Computed values

Ga3Sn in Cmcm, No. 63 by DFT (r2SCAN) -> nearest neighbours (Ga–Ga) 2.67 Å, nearest neighbours (Ga–Sn) 2.96 Å
Ga6Ti5V in Immm, No. 71 by DFT (r2SCAN) -> field gradient Vzz (V) 2.02 ×10²¹ V/m², field gradient's asymmetry (V) 0.59, quadrupole coupling size (V) 2.54 MHz, highest NQR line (V) 0.525 MHz
Bi2Ga2In in P4/mbm, No. 127 by r2SCAN+rVV10 -> quadrupole coupling size (Ga) 2.94 MHz, highest NQR line (Ga) 1.62 MHz, field gradient Vzz (Bi) -23.7 ×10²¹ V/m², field gradient's asymmetry (Bi) 0.43, quadrupole coupling size (Bi) 242 MHz, highest NQR line (Bi) 39.7 MHz
C9H6O7Sr in P-1, No. 2 by r2SCAN+rVV10 -> bulk over shear modulus 2.04, longitudinal sound speed 4.43 km/s, transverse sound speed 2.41 km/s, mean sound speed 2.69 km/s, Debye temperature 369 K, minimum lattice thermal conductivity 1.1 W/(m K)
PdScSn4 in I4/mcm, No. 140 by DFT (r2SCAN) -> permittivity at 633 nm (ε1) -4.4, permittivity at 633 nm (ε2) 23
Ag3Au2Ga3 in Cmcm, No. 63 by DFT (r2SCAN) -> mean Bader basin volume (Ag) 17.5 Å³, mean Bader basin volume (Au) 20.6 Å³, mean Bader basin volume (Ga) 14.9 Å³
GaISb in C2/m, No. 12 by hybrid DFT (HSE06) -> calculated least direct gap 1.22 eV, calculated band gap with spin-orbit coupling 1.12 eV, calculated least direct gap with spin-orbit coupling 1.16 eV
CoO14S2Sm2Te2 in P-1, No. 2 by r2SCAN+U shifted to the HSE06 gap -> refractive index at 589 nm (at 31° from c) 1.78, refractive index at 589 nm (at 57° from b) 1.86, refractive index at 589 nm (at 25° from a) 1.88
C30H32N2 in P-1, No. 2 by r2SCAN+rVV10 -> hole mass (at 4° from a) 27 m_e
Se2Te6Ti5 in C2/m, No. 12 by r2SCAN+rVV10 -> states at the Fermi level per eV per atom of its element (Ti 3d) 0.78, states at the Fermi level per eV per atom of its element (Te 5s) 0.005, states at the Fermi level per eV per atom of its element (Te 5p) 0.097, states at the Fermi level per eV per atom of its element (Se 4p) 0.075
O4ScSr2 in I4/mmm, No. 139 by DFT (r2SCAN) -> resistivity times mean free path along worst axis 53.3 ×10⁻¹⁶ Ω m², spin polarisation of current -100 %
Y4Ga5Ge2 in P2/m by DFT (r2SCAN) -> absorption of a small sphere in water (400 to 700 nm) 14 μm²/μm³, absorption of a small sphere in water (700 to 1350 nm) 6.5 μm²/μm³
Ba2CrO6Y in Fm-3m, No. 225 by r2SCAN+U -> mean Bader basin volume (Ba) 21.8 Å³, mean Bader basin volume (Y) 11.7 Å³, mean Bader basin volume (Cr) 6.3 Å³, mean Bader basin volume (O) 12.9 Å³
NiTiZr4 in P4/mcc, No. 124 by DFT (r2SCAN) -> field gradient Vzz (Zr) 7.64 ×10²¹ V/m², field gradient's asymmetry (Zr) 0.03, quadrupole coupling size (Zr) 32.5 MHz, highest NQR line (Zr) 9.75 MHz, field gradient Vzz (Ti) -4.59 ×10²¹ V/m², field gradient's asymmetry (Ti) 0.00
CaCoF6K2 in P2/m, No. 10 by r2SCAN+U shifted to the HSE06 gap -> onset of direct absorption at 1 per μm 7.29 eV, calculated onset above band gap 2.13 eV, onset of direct absorption at 10 per μm 7.43 eV, direct absorption at 589 nm 0.00 per μm, efficiency of an ideal solar cell 0.5 μm thick by direct absorption 0.0 %
Ca2Pd3P4 in I4/mmm by DFT (r2SCAN) -> interband ε2 (3 eV) 4.7, interband ε2 (5 eV) 6.3